First-principles data

tetragonal Ca₂La₂Ag₈Si₇Ge [I4/mmm], two dopants in close proximity by r²SCAN => density of states within about 0.4 eV of the Fermi level 0.268 states/eV per atom, interaction energy of the pair (negative for attraction) -0.019 eV
monoclinic Nb₂WSe₄S₂ [Cm] by r²SCAN+D3(BJ) => density of states within about 0.4 eV of the Fermi level 0.293 states/eV per atom
monoclinic TaSn₃S₈ [P2/m], chlorine-for-sulfur substitution (site 1 of 4), 1 of 16 replaced by optB88-vdW => density of states within about 0.4 eV of the Fermi level 0.293 states/eV per atom
monoclinic Ti₂Sn₂SSe₇ [Cm] by HSE06+D3(BJ) => density of states within about 0.4 eV of the Fermi level 0.165 states/eV per atom